Computed values

Within RPBE//rev-vdW-DF2, the reaction MoO2Cl2(g) + Si2Cl6(g) + 6 H2(g) → MoSi2(s) + 8 HCl(g) + 2 H2O(g) (remark: this method missed its lab check, putting depositions too far uphill) is found to have an E_elec(products) − E_elec(reactants) of 3.36 eV, a Gibbs free energy of reaction at 200 °C and 1 bar partial pressure of each gas of 2.17 eV, a Gibbs free energy of reaction at 300 °C and 1 bar partial pressure of each gas of 1.85 eV and a Gibbs free energy of reaction at 400 °C and 1 bar partial pressure of each gas of 1.54 eV.